Calculated properties

Q: What does r2SCAN meta-GGA give for Na6VO8 (#11)?
A: The K0 is 43 GPa.

Task: estimate the r2SCAN meta-GGA result for HfGeO4 (I41/a).
Answer: K0 238 GPa
As measured, it has a bulk modulus of 242 GPa.